Simulation summary

With r²SCAN+rVV10, we obtain for the etch step CHF3(g) → CHF (on 3 Ti) + 2 F (each on 3 Ti) (CHF3 breaking its C-F bond) on bare Ti(0001) (1.19 nm² cell) (remark: r2SCAN+rVV10's magnetism here may be an artefact) a F-C distance at the transition state (a bond that the reaction breaks) of 1.66 Å and a lower bound on the transition state's imaginary frequency of 770 cm-1.
With r²SCAN+rVV10, we obtain for the etch step CHF3(g) → CHF2 (on 3 Mo) + F (on 3 Mo) (CHF3 breaking its C-F bond) on bare Mo(110) (1.12 nm² cell) a F-C distance at the transition state (a bond that the reaction breaks) of 1.93 Å and a lower bound on the transition state's imaginary frequency of 484 cm-1.
Calculations on the etch step CF4(g) → CF3 (on 1 O) + F (on 2 In) (CF4 breaking its C-F bond) on clean (111) face of In₂O₃ in the bixbyite structure (1.78 nm² slab model) with r²SCAN+rVV10 yield a F-C distance at the transition state (a bond that the reaction breaks) of 1.92 Å and a lower bound on the transition state's imaginary frequency of 348 cm-1.
With r²SCAN+rVV10, we obtain for the etch step CH2F2(g) → CH2F (on 1 O and 1 Sr) + F (on 2 Sr) (CH2F2 breaking its C-F bond) on SrTiO₃(001) (tetragonal phase, SrO termination, no adsorbates) (A = 1.21 nm² per surface cell) a F-C distance at the transition state (a bond that the reaction breaks) of 1.66 Å and a lower bound on the transition state's imaginary frequency of 457 cm-1.
With r²SCAN+rVV10, we obtain for the etch step CHF3(g) → CHF (on 1 O) + 2 F (each on 1 Ir) (CHF3 breaking its C-F bond) on clean IrO₂(110) (A = 1.20 nm² per surface cell) (remark: a structure isn't fully relaxed) a F-C distance at the transition state (a bond that the reaction breaks) of 2.38 Å and a lower bound on the transition state's imaginary frequency of 223 cm-1.
Calculations on the etch step CHF3(g) → CHF2 (near the surface, with no covalent bond to it) + F (on 1 Ni) (CHF3 breaking its C-F bond) on clean NiO(100) (A = 1.38 nm² per surface cell) with r²SCAN+rVV10 (remark: its electronic state is in doubt; no Hubbard U) yield a F-C distance at the transition state (a bond that the reaction breaks) of 2.31 Å and a lower bound on the transition state's imaginary frequency of 480 cm-1.